[r²SCAN] Ca4Cu5O10 (Cmme, #67): ΔH_f = -1.8 eV/atom